Al₅As₂P₂Sb [Imm2, no. 44] by MACE-MPA-0 (machine-learned potential) → cell volume per atom 23 Å3/atom
Li₂CuRhO₄ (lithium copper rhodium oxide) [P2/m, no. 10], point defect V_Li⁰ (6-fold site), 32-atom host supercell, chemical potentials taken from the elemental phases by DFT (PBEsol) (remark: doubtful) → ΔEf 3.2 eV
MoO₂ (molybdenum oxide) [Fm3̄m, no. 225], (311) surface plane, 8.9 Å thick by DFT-LDA (remark: doubtful) → work function φ 4.7 eV [experimental value: MoO2 (P21/c): work function = 5.9 eV (photoemission spectroscopy)]
BaInGe (barium indium germanide) [P3m1, no. 156], (112̄0) surface plane, 11.4 Å thick by r2SCAN meta-GGA → DOS within ~0.2 eV of EF 0.456 states/eV per atom
I₂Pb₃S₂ [C2/m, no. 12], (110) surface plane, 12.3 Å thick by HLE17 → EA 4.2 eV
AsCdSbSr₂ [Cmc2₁, no. 36], point defect Sn_Sb, 1/6 substitution by PET-OMAD-S (machine-learned potential) → ΔE_sub 1.2 eV
Sc-Ir-Co compound Sc₃Ir₂Co [P3̄m1, no. 164], (101̄0) surface plane, 3.9 Å thick by HISS → DOS within ~0.2 eV of EF 0.329 states/eV per atom, spin polarisation near the Fermi level 12.04 %, largest on-site spin moment 1.759 μB
NpPd2Ge2 [I4/mmm], (100) surface, 8.2 Å film by HSE06 hybrid DFT (remark: doubtful: the result may have an error that comes from the set-up or the analysis) → largest on-site spin moment 3.887 μB
Ti3TaSn2 [P-3m1], (10-10) surface, 12.1 Å film by vdW-DF-C09 → work function φ 4.0 eV
Mg5AgZn2 [I4/mcm] by N12 → DOS within ~0.4 eV of EF 0.302 states/eV per atom
CdCu₂S₄Si [Pmn2₁, no. 31], point defect Ge_Si, 1/4 substitution by r2SCAN+D3(BJ) → ΔE_sub 1.0 eV
Mg₆VCrO₈ (magnesium vanadium chromium oxide) [P4/mmm, no. 123], point defect v_O⁰ (next to 2 Cr and 4 Mg), 32-atom host supercell, chemical potentials taken from the elemental phases by HSE06 hybrid DFT (remark: doubtful: it includes the strain energy of another functional's geometry) → ΔEf 5.6 eV